Computed values

C16H13NO3S (P-1)
functional: r²SCAN+rVV10
field gradient Vzz (N): -9.65 ×10²¹ V/m²
field gradient's asymmetry (N): 0.23
quadrupole coupling size (N): 4.77 MHz
highest NQR line (N): 3.86 MHz
field gradient Vzz (S): 8.24 ×10²¹ V/m²
field gradient's asymmetry (S): 0.04